Simulation summary

According to r2SCAN, an In atom (neighbours O at 2.03, 2.05, 2.08, 2.11 and 2.54 Å; nearest metal Zn at 3.05 Å; 3.33 Å from the defect) at an O vacancy (charge +1; the missing O was bonded to 3 In and 1 Zn; nearest metals In at 1.6 Å, In at 2.0 Å, In at 2.8 Å, Zn at 2.8 Å and Zn at 3.3 Å) in amorphous InGaZnO4 of low density (5.24 g/cm³) (remark: not checked against measurements; a learned potential made the glass; this method's Ga and In couplings were 30 to 70% too small in two measured radicals; the isotropic part lacks core polarization; this form is never the stable one in HSE06) has a ¹¹⁵In Fermi contact hyperfine coupling of 48.4 MHz, a smallest-magnitude eigenvalue of the In-115 hyperfine matrix of 46.0 MHz, an intermediate-magnitude principal value of the ¹¹⁵In hyperfine tensor of 46.5 MHz and a principal value of A(¹¹⁵In) with the largest magnitude of 52.8 MHz.